Calculated properties

At the LDA level, a Ti2MoAl(110) slab (No. 225) (8.9 Å film) (remark: doubtful: it includes the strain energy of another functional's geometry) shows a surface energy γ of 2.4 J/m². According to PBEsol, an AlNbO4(010) slab (No. 60) (16.9 Å film) has a surface energy γ of 1.2 J/m². According to r2SCAN, a HfTa4C5(100) slab (No. 12) (18.2 Å film) (remark: doubtful: it includes the strain energy of another functional's geometry) has a surface energy γ of 3.7 J/m². According to MACE-MPA-0 (machine-learned potential), the (100) surface of LaOs2Si2 (I4/mmm) (6.3 Å film) has a surface energy γ of 1.9 J/m².